{"formula": "tetragonal Mn3FeCo4Sb2", "sg": "I4/mmm", "case": "(001) face, slab: large", "xc": "r²SCAN", "adsorption energy of OH calculated with the r²SCAN functional [eV]": 0.03, "adsorption energy of H2O calculated with the r²SCAN functional [eV]": -0.55, "OH adsorption energy minus H2O adsorption energy with the r2SCAN meta-GGA functional [eV]": 0.59}
{"formula": "monoclinic Mg13Cu15Be5", "sg": "Cm", "case": "(001) face", "xc": "r²SCAN", "adsorption energy of OH calculated with the r²SCAN functional [eV]": -1.62, "Ead of Cl using r²SCAN [eV]": -1.87, "E_ads(Cl) − E_ads(OH) (r²SCAN) [eV]": -0.24}